Calculated properties

## bare α-Al2O3(0001), surface Al atom (bonded to 3 O, and to O of the adsorbate; 0.3 Å above the adsorbate-free surface's top heavy atom) beside intact adsorbed EtCOOH, coverage 0.73 per nm²
PBEsol ΔSCF on r²SCAN+rVV10 geometries results
remark: its calibration, in a metal, may not carry over; at best metastable, as a reacted form is lower
Al 2p3/2 XPS peak position on a binding-energy scale zeroed at the adsorbate-free surface's vacuum level and calibrated with one measured line: 78.47 eV